Within r2SCAN+rVV10, Nb$_2$IrS$_6$ (C2/m, monoclinic) is found to have a lattice strain on going from bulk to free-standing monolayer of 0.0 %, a center-to-center distance between adjacent layers in the bulk of 6.05 Å and a shortest interatomic distance between layers of 3.53 Å.
Ba$_8$CuAu$_3$ (R-3m, rhombohedral) was studied in r2SCAN+rVV10, where its lattice strain on going from bulk to free-standing monolayer equals 1.0 %, its center-to-center distance between adjacent layers in the bulk equals 7.46 Å and its shortest interatomic distance between layers equals 4.74 Å.